regular Hf–O bond near the HfO₂/Si(001) interface, 1.7 Å into the amorphous HfO2 from interface 1, the upper (001) face of Si against HfO2, total charge 0, reaction: among the atoms of Hf-O + HF, a step that breaks Si-O, O-Hf, O-H and Hf-F and forms Si-F, O-H and O-Hf
functional: RPBE
remark: one path at one site in one model; a more direct path may be much lower; an end point may not be fully relaxed; not checked against measurements
TS energy referenced to the separated reactants, neutral site and gas-phase HF: 2.16 eV

monoclinic hafnium oxide (P2₁/c), Y_Hf–Ta_Hf center, charge -1, spin 1/2, about C1 symmetry, nucleus: O with 3 Hf at 2.11 to 2.28 Å and 1 Ta at 2.21 Å, 2.21 Å from the atom with the most spin
functional: PBEsol on HSE06 geometries
isotropic ¹⁷O HFCC: 0.98 MHz
electron–nuclear dipolar coupling constant T for ¹⁷O (A∥ = A_iso + 2T): -3.89 MHz
atomic spin population (Voronoi partitioning): 0.043 electrons

zinc interstitial in amorphous SrTiO₃, q = 0, average of the lowest-energy sites of the cells
functional: r²SCAN
remark: not checked against measurements; a learned potential made the glass
incorporation energy with respect to bulk Zn: 1.64 eV
solution energy (atomic Zn reference): 0.17 eV

α-alumina, Oᵢ–Y_Al center, ground-state configuration in each charge state
functional: HSE06
remark: the supercell may bias an open shell's anisotropy; not checked against measurements
minimum eigenvalue of the elastic dipole tensor P(q = +1), electron chemical potential at the VBM (positive for a defect that expands the host): 29.3 eV
P_2 (principal elastic dipole components ordered P_1 ≤ P_2 ≤ P_3, positive = expansive), q = +1, E_F = E_VBM: 33.0 eV
P_1 in the +1 charge state for E_F = E_v (elastic dipole principal values ordered P_1 ≥ P_2 ≥ P_3, positive for dilatation of the crystal): 43.9 eV

H-Ge(110) surface with each top Ge atom singly terminated, etch step (*Ge)GeF3 → *GeF + GeF2(g) (GeF2 leaving; once the site has reacted with 2 HF), simulation box with 1.36 nm² in-plane area
functional: rev-vdW-DF2//r2SCAN+rVV10
remark: r2SCAN+rVV10 missed its lab check on desorption; may include the relief of strain in an etched pit
rxn energy (to sep. products): -0.04 eV

hexagonal lanthanum oxide (P-3m1), Hᵢ–Y_La center, charge +1, atom: O with 1 H at 0.98 Å, 5 La at 2.71 to 2.93 Å, 1 O at 2.87 Å and 1 Y at 3.09 Å, 1.0 Å from the defect
functional: r2SCAN ΔSCF
remark: such values missed their lab check
O 1s binding energy shift with respect to the corresponding site in the pristine bulk: 2.74 eV
O 1s XPS chemical shift vs. the mean of all oxygen sites in the defect-free crystal: 2.48 eV
initial-state term of ΔE_B(O 1s) (defective minus perfect crystal, same site): 1.76 eV
screening contribution to the O 1s binding-energy shift with respect to the corresponding site in the pristine crystal: 0.98 eV

a-InGaZnO (In:Ga:Zn = 5:1:3), O atom (bonded to 4 In; 3.06 Å from the defect) at an O vacancy (charge 0; the missing O was bonded to 2 In, 1 Ga and 1 Zn; nearest metals In at 1.7 Å, In at 1.9 Å, Zn at 2.6 Å, Ga at 3.2 Å and Ga at 3.3 Å)
functional: r²SCAN
remark: such values missed their lab check; a learned potential made the glass; the sign means little, as η is near 1
¹⁷O quadrupolar coupling constant C_Q: 1.65 MHz
electric field gradient asymmetry parameter: 0.98

BN (boron nitride) (F-43m), Si_B–Si_B center, charge +1, spin 1/2, about C2v symmetry, nucleus: N with 4 B at 1.57 to 1.59 Å, 2.98 Å from the atom with the most spin, mean of 2 alike
functional: r2SCAN on HSE06 geometries
¹⁴N nuclear quadrupole coupling constant: 0.32 MHz
atomic spin population (Voronoi partitioning): 0.003 electrons

SiH₂I₂ + (CH₃)₂NNH₂ → SiH₂INHN(CH₃)₂ + HI TS (protolysis, gas phase), along the singlet reaction coordinate
functional: ωB97X-D3(BJ)
length of the breaking Si–I bond: 3.77 Å
Mayer bond index of the breaking Si···I bond: 0.06
length of the breaking H–N bond: 1.40 Å
Mayer bond index of the breaking H···N bond: 0.29
incipient Si–N bond distance: 1.77 Å
Mayer bond order between the bond-forming Si and N atoms: 1.00

zinc-blende SiGe, V_Si–Sn_Ge center, an ordered alloy, charge -1, spin 1/2, about Cs symmetry, nucleus: Sn with 3 Si at 2.73 Å and 3 Ge at 2.94 to 3.02 Å, part of the defect, 3.02 Å from the atom with the most spin
functional: PBEsol on HSE06 geometries
remark: sensitive to the k-mesh; rough, as it's sensitive to the k-mesh; the isotropic part lacks core polarization
isotropic component of the tin-119 hyperfine tensor: 74.3 MHz
anisotropic ¹¹⁹Sn hyperfine coupling constant b (A∥ = a + 2b): -1.02 MHz

V_In near the Al₂O₃/In₀.₅Ga₀.₅As(110) interface, 2.6 Å toward the In₀.₅Ga₀.₅As interior from interface 2, at the lower (110) face of In₀.₅Ga₀.₅As against Al₂O₃, 4 As neighbour shell
functional: TASK
remark: one site in one model; shallow levels aren't counted; includes a wider rearrangement of the stack; the defect moves or rebonds away from this site; a charge may be bound only by the small cell
most stable defect charge state with the Fermi energy at the valence-band maximum of In₀.₅Ga₀.₅As: -1 e
stable charge state for the Fermi level at the In₀.₅Ga₀.₅As conduction band minimum: -3 e

PtAl₂ (platinum dialuminide) (Fm-3m), CaF2-type, (111) biaxial tension, equal in-plane strains, zero out-of-plane normal stress
functional: r²SCAN
remark: past the first instability in r2SCAN
volumetric strain under a biaxial strain of 8%: 8.9 %
volumetric strain under a biaxial strain of 10%: 11.4 %
volumetric strain under a biaxial strain of 12%: 14.2 %
volumetric strain under a biaxial strain of 14%: 17.0 %
volumetric strain under a biaxial strain of 16%: 20.0 %
volumetric strain under a biaxial strain of 18%: 23.0 %

amorphous In-Zn-O with In:Zn = 1:1, O atom (neighbours Zn at 1.96 Å (which has 4 O), In at 2.09 Å (4 O), In at 2.14 Å (6 O), Zn at 2.22 Å (5 O)), quenched structure 5, no defects, broadening of 1 eV, energy axis shifted so the ZnO peak matches experiment
functional: r2SCAN with a full core hole
remark: such values missed their lab check; a learned potential made the glass
photon energy at which the O K-edge absorption cross section first reaches 0.25 Mb: 531.40 eV
intensity-weighted mean energy of the O K-edge absorption (528–548 eV): 538.33 eV
X-ray absorption peak energy E_p (O K edge, 1st of 3 peaks): 535.2 eV
energy of the 2nd of 3 peaks in the O K-edge XANES: 536.6 eV
O K-edge absorption peak energy (3rd of 3 peaks): 545.9 eV

Mo (molybdenum) (Im-3m), (210)-oriented surface, 15.5 Å thick slab, stepped cleavage, 3.15 × 14.09 Å surface cell, Mo atom 0.54 Å below the topmost atom
functional: r²SCAN
remark: r2SCAN probably overstates the clean faces' magnetism
Bader effective charge Q: -0.03 e
minimum Mo-Mo distance: 2.54 Å

TiO₂(001) (anatase, hydroxylated, terminal OH at 4.7 nm⁻²), surface Ti atom (bonded to 5 O and H; 1.7 Å below the adsorbate-free surface's top heavy atom) beside intact adsorbed trisilylamine, adsorbate coverage of 0.78 per nm²
functional: r2SCAN on r2SCAN+rVV10 geometries
remark: the real surface's full reconstruction is left out
ground-state q_Bader(Ti): 2.29 e
Bader charge on Ti in the core-hole state, including the charge of the hole: 2.06 e

HfZrO₄ (HZO) (Pc), Si_Hf–C_O center, polar orthorhombic phase, Hf and Zr in alternate (001) planes, charge +1, spin 1/2, on the O site with 2 Hf and 1 Zr at a mean 2.11 Å, about C1 symmetry, nucleus: Si with 3 O at 1.65 to 1.70 Å and 1 C at 1.85 Å, part of the defect, 1.85 Å from the atom with the most spin
functional: PBEsol on HSE06 geometries
remark: the isotropic part lacks core polarization
Fermi-contact hyperfine coupling a for silicon-29: 38.4 MHz
A_dip(²⁹Si) (A∥ = A_iso + 2A_dip): -3.10 MHz

grain boundary diffusion of Ag along the Σ3(111)[1-10] symmetric tilt boundary of fcc Cu
functional: PBEsol
remark: the same calculation in r2SCAN missed its lab check
segregation energy referenced to the solute's lowest-energy site in bulk Cu (negative values favor segregation): 0.00 eV

amorphous In-Ga-O with In:Ga = 1:5, Ga atom (bonded to 4 O; 3.96 Å from the defect) at an O vacancy (charge 0; the missing O was bonded to 3 Ga; nearest metals Ga at 1.5 Å, Ga at 2.0 Å, Ga at 2.1 Å, In at 3.5 Å and Ga at 3.7 Å)
functional: r²SCAN
remark: not checked against measurements; a learned potential made the glass; with the core hole its sign may differ
Ga 1s binding energy shift in the initial-state approximation, relative to the Ga mean in the pristine film: 0.24 eV
ΔE_B(Ga 1s, initial state) with respect to the same site in the defect-free cell: -0.05 eV

V_O near an interface of HfO₂/SiO₂/Si(110), a-SiO₂ on the top Si(110) face, 1.9 Å into the SiO₂ from interface 1, site coordination 2 Si
functional: HSE06
remark: one site in one model; a nearby site is lower; a lower state of another sort isn't counted; the defect moves or rebonds away from this site; not converged with the cell's size; this method missed its lab check
effective Hubbard correlation energy U of the defect at charge +1: -1.32 eV

gas-phase reaction Al(CH3CH(CH3)O)(CH3)2 + Si(OH)3(Si(OH)3) → Al(CH3CH(CH3)O)(Si(OH)3)(CH3) + Si(OH)3(CH3), second reactant: a molecular model of an oxygen vacancy, which is an Si-Si bond; surface modeled: silica
functional: transition-state theory with Eckart tunneling on PBE0-D3(BJ)//ωB97X-D3(BJ)
remark: not checked against measurements; the pair has a much lower bound form, so the molecule may stay on the site instead; another of the model's groups binds in the highest saddle, which may lie too low; a lower saddle may exist; overstated, as the saddle lies below the reactants
log10 of the bimolecular rate constant in cm³/(molecule·s) at 100 °C (high-pressure limit): -20.1
log10 of the bimolecular rate constant in cm³/(molecule·s) at 200 °C (high-pressure limit): -19.8
log10 of the bimolecular rate constant in cm³/(molecule·s) at 300 °C (high-pressure limit): -19.7
log10 of the bimolecular rate constant in cm³/(molecule·s) at 400 °C (high-pressure limit): -19.5

a-InGaZnO (In:Ga:Zn = 10:1:1), O atom (neighbours In at 2.11 Å (which has 5 O), In at 2.17 Å (5 O), In at 2.17 Å (6 O), In at 2.18 Å (6 O)), no defects, quench #6
functional: r²SCAN
remark: not checked against measurements; a learned potential made the glass
O 1s binding energy shift in the initial-state approximation, relative to the O mean in the pristine film: 0.23 eV

amorphous In-Zn-O with In:Zn = 2:1, O atom (bonded to 2 In and 2 Zn at 1.93 to 2.42 Å), no defects, quench #6
functional: r²SCAN
remark: such values missed their lab check; a learned potential made the glass
¹⁷O quadrupolar coupling constant C_Q: 5.73 MHz
electric field gradient asymmetry parameter: 0.70

V_O–NH complex near the o-HfO₂(100)/a-SiO₂ interface, offset 0.3 Å from interface no. 1 toward the interior of the orthorhombic HfO₂
functional: r²SCAN
remark: one site in one model; this method missed its lab check
r(N-H) at charge 0: 1.022 Å
harmonic N-H stretching-mode wavenumber (q = 0): 3412 1/cm
N-H stretch wavenumber with anharmonic correction, charge 0: 3260 1/cm
harmonic ν(N-D) at q = 0: 2493 1/cm
anharmonic N–D stretching-mode wavenumber (q = 0): 2411 1/cm

a-InGaZnO₄ cooled at a rate of 3 × 10¹² K/s, Zn atom (bonded to 4 O; to 5 O without the defect; 2.33 Å from the defect) at an O vacancy (charge 0; the missing O was bonded to 2 In and 2 Zn; nearest metals In at 1.9 Å, In at 1.9 Å, Zn at 2.2 Å, Zn at 2.3 Å and Ga at 3.4 Å)
functional: r²SCAN
remark: such values missed their lab check; a learned potential made the glass
⁶⁷Zn C_Q: 31.1 MHz
electric field gradient asymmetry parameter: 0.16